Simulation summary

According to LAK on r2SCAN geometries, a Zn atom (neighbours O at 1.88, 1.89, 1.96 and 2.26 Å; nearest metal Ga at 2.83 Å; 3.77 Å from the defect) at interstitial H (charge +1; as a hydroxyl; nearest metals Ga at 2.2 Å, Zn at 2.3 Å, Zn at 2.4 Å, In at 3.1 Å and Ga at 3.1 Å) in amorphous InGaZnO4 of low density (4.75 g/cm³) (remark: such values missed their lab check; a learned potential made the glass; includes a lasting rearrangement of the glass) has a quadrupole coupling C_Q of ⁶⁷Zn of 37.4 MHz and a field-gradient asymmetry η of 0.27.